Simulation summary

H2 on SiCl-precovered Mo(321) (5.4 SiCl/nm²) (surface cell area 1.11 nm²) was studied in rev-vdW-DF2 (remark: an adsorbed state may be short-lived; it may split as it lands; the layer is metastable), where its minimum bond length from adsorbed-species hydrogen to surface molybdenum equals 1.95 angstrom and its d(H–H) in the adsorbate equals 0.83 angstrom.